{"formula": "cubic iron (Fe)", "sg": "Im-3m", "case": "in shear on (112) along [-1-11], other stresses relaxed", "xc": "GGA-PBEsol", "interatomic distance of the Fe-Fe neighbours stretched most by the load at 17.5% strain in shear [Å]": 3.086, "interatomic distance of the Fe-Fe neighbours stretched most by the load at 19% strain in shear [Å]": 3.110, "interatomic distance of the Fe-Fe neighbours stretched most by the load at 21% strain in shear [Å]": 3.143, "interatomic distance of the Fe-Fe neighbours stretched most by the load at 24.5% strain in shear [Å]": 3.199}